Rb₃LuP₂ (Ibam) by r2SCAN+rVV10 -> m*h,∥c 0.51 m_0, mh* along a 0.89 m_0, b-axis hole effective mass 5.8 m_0
Rb₆PbBr₈ (R3̄) by r2SCAN+rVV10 -> basal-plane hole effective mass 12 m_0, m*h,∥c 47 m_0
MgSO4·11H2O (P-1) by r2SCAN+rVV10 -> hole effective mass at 6° from the a axis 33 m_0
Rb₃Cd₂CrCl₉ (C2/m) by r2SCAN+U+rVV10 -> hole effective mass at 12° from the a axis 0.65 m_0, b-axis hole effective mass 3.2 m_0, valence-band hole effective mass at an angle of 12° to the reciprocal axis c* 3.5 m_0
Ag₂ZnAuF₆ (P1̄) by r2SCAN meta-GGA -> effective hole mass along a direction tilted 18° from the normal to the b–c plane 4.1 m_0, effective hole mass 12° away from the [111] direction 7.8 m_0, mh* (15° from b*) 16 m_0
ordered Mg₀.₈Cd₀.₂S (P3m1) by r2SCAN meta-GGA -> basal-plane hole effective mass 0.82 m_0
Ba6Rh5O15 (R32) by r2SCAN meta-GGA -> basal-plane hole effective mass 15 m_0, m*h,∥c 5.0 m_0
AgMgInF₆ (P4₂nm) by r2SCAN meta-GGA -> basal-plane hole effective mass 3.0 m_0
cesium bis(fluorosulfonyl)imide (P2₁/c) by r2SCAN meta-GGA -> hole effective mass at 4° from the c axis 24 m_0, b-axis hole effective mass 30 m_0
FeHfBr₆ (C2/c) by r2SCAN+U+rVV10 -> mh* along a 3.7 m_0, b-axis hole effective mass 28 m_0, m*h,∥c 32 m_0
CdAt₂ (P3̄m1) by r2SCAN+rVV10 -> basal-plane hole effective mass 0.53 m_0, m*h,∥c 1.9 m_0
C₁₁H₁₅NO₃ (P1̄) by r2SCAN+rVV10 -> effective hole mass 3° away from the [011̄] direction 1.5 m_0, effective hole mass 15° away from the [110] direction 15 m_0, effective hole mass along a direction tilted 29° from the normal to the b–c plane 26 m_0
KSrBr₃ (R3̄) by r2SCAN+rVV10 -> basal-plane hole effective mass 9.5 m_0, m*h,∥c 3.7 m_0
CuZnSnO₄ (Imma) by r2SCAN meta-GGA -> m*h,∥c 2.8 m_0, b-axis hole effective mass 5.9 m_0, mh* along a 6.6 m_0
C₂₀H₃₀N₈O₈ (P1̄) by r2SCAN+rVV10 -> [11̄0] hole mass 1.2 m_0, effective hole mass 15° away from the [110] direction 3.9 m_0
Ca₂MgI₆ (P3̄1m) by r2SCAN+rVV10 -> basal-plane hole effective mass 2.4 m_0, m*h,∥c 0.42 m_0
ordered Ba₀.₅Sr₀.₅Te₀.₅Se₀.₅ (R3m) by r2SCAN+rVV10 -> basal-plane hole effective mass 0.67 m_0, m*h,∥c 1.0 m_0
lanthanum dioxymonocyanamide (P3̄m1) by r2SCAN meta-GGA -> basal-plane hole effective mass 16 m_0, m*h,∥c 0.88 m_0
C₁₄H₆S₄ (C2/c) by r2SCAN+rVV10 -> b-axis hole effective mass 0.82 m_0, m*h,∥c 36 m_0
AgCd₂GaTe₄ (I4̄2m) by r2SCAN+rVV10 -> basal-plane hole effective mass 0.63 m_0, m*h,∥c 0.46 m_0
BiAlO₃ (Pcca) by r2SCAN meta-GGA -> b-axis hole effective mass 1.2 m_0, mh* along a 1.2 m_0, m*h,∥c 1.4 m_0
ZnSiO3 (Ibam) by r2SCAN meta-GGA -> mh* along a 8.2 m_0, m*h,∥c 8.2 m_0, b-axis hole effective mass 16 m_0
Li₃Mn₂O₅ (P1̄) by r2SCAN+U -> effective mass of holes at 11° to the b-axis 7.1 m_0, valence-band hole effective mass at an angle of 19° to the reciprocal axis c* 16 m_0, effective hole mass 28° away from the [101̄] direction 33 m_0
dicesium hexachloroplutonate (P3̄m1) by r2SCAN+rVV10 -> basal-plane hole effective mass 3.2 m_0, m*h,∥c 14 m_0
rubidium chromate (Pnma) by r2SCAN meta-GGA -> mh* along a 7.0 m_0, b-axis hole effective mass 12 m_0, m*h,∥c 18 m_0
lead metagermanate (R3̄) by r2SCAN meta-GGA -> basal-plane hole effective mass 4.3 m_0, m*h,∥c 1.6 m_0
C12H20MgN2 (P-1) by r2SCAN+rVV10 -> effective hole mass 24° away from the [11̄1] direction 6.6 m_0, effective hole mass 20° away from the [11̄1̄] direction 16 m_0
Cs3Dy2YS6 (C2/m) by r2SCAN+rVV10 -> b-axis hole effective mass 0.71 m_0, mh* along a 0.71 m_0, effective mass of holes along c* 4.8 m_0
In₃AsSe₆ (P1̄) by r2SCAN+rVV10 -> effective hole mass 34° away from the [101̄] direction 0.38 m_0, effective hole mass 22° away from the [101] direction 0.68 m_0, mh* (3° from b*) 7.5 m_0
RbScO₂ (R3̄m) by r2SCAN meta-GGA -> basal-plane hole effective mass 1.8 m_0, m*h,∥c 2.6 m_0
TbTmS₄ (Cm) by r2SCAN meta-GGA -> hole effective mass at 13° from the a axis 0.73 m_0, b-axis hole effective mass 1.4 m_0, valence-band hole effective mass at an angle of 13° to the reciprocal axis c* 2.2 m_0
Li2Mn3PuS6 (C2/m) by r2SCAN meta-GGA -> effective hole mass 2° away from the [101] direction 0.87 m_0, b-axis hole effective mass 3.0 m_0, effective hole mass 2° away from the [101̄] direction 3.4 m_0